Computed values

We ran r2SCAN+rVV10 with HSE06 band edges on ZnCl2(010) (Pna21) deposited on InGaO3(10-10) (P63/mmc) and found that its valence band step from the substrate to the film is -0.82 eV and its conduction band step from the substrate to the film is 1.45 eV.
When CuGaS2(101) (I-42d) deposited on CuAlS2(101) (I-42d), fit 3 is calculated with r2SCAN+rVV10 with HSE06 band edges (remark: this method missed its lab check), the valence band step from the substrate to the film is 0.31 eV and the conduction band step from the substrate to the film is -0.64 eV.
When InP(110) (F-43m) deposited on InGaAs2(112) (P-4m2) [zincblende (110)], fit 2 is calculated with r2SCAN+rVV10 with dielectric-dependent hybrid r2SCAN band edges (remark: not checked against measurements), the valence band step from the substrate to the film is -0.49 eV and the conduction band step from the substrate to the film is 0.45 eV.
We ran r2SCAN+rVV10 with HSE06 band edges on F-43m ScAuSn(100) on P4/nmm CaHI(001) and found that its valence band step from the substrate to the film is 3.30 eV and its conduction band step from the substrate to the film is -0.46 eV.
We ran r2SCAN+rVV10 with HSE06 band edges on MoS2(0001) (P63/mmc) deposited on Na3As(0001) (P63/mmc) and found that its valence band step from the substrate to the film is -0.77 eV and its conduction band step from the substrate to the film is -0.04 eV.
When P-4m2 AlGaAs2(100) [zincblende (110)] on P-4m2 InGaP2(112) [zincblende (110)], fit 3 is calculated with r2SCAN+rVV10 with dielectric-dependent hybrid r2SCAN band edges (remark: not checked against measurements), the valence band step from the substrate to the film is 0.11 eV and the conduction band step from the substrate to the film is 0.06 eV.
We ran r2SCAN+rVV10 with HSE06 band edges on BaTiO3(11-20) (R3m) deposited on SiO2(100) (P41212) and found that its valence band step from the substrate to the film is 1.39 eV and its conduction band step from the substrate to the film is -2.50 eV.
When Rb3AuO(110) (Pm-3m) deposited on Ga2Se3(010) (Cc) is calculated with r2SCAN+rVV10 with HSE06 band edges, the valence band step from the substrate to the film is 1.41 eV and the conduction band step from the substrate to the film is 0.33 eV.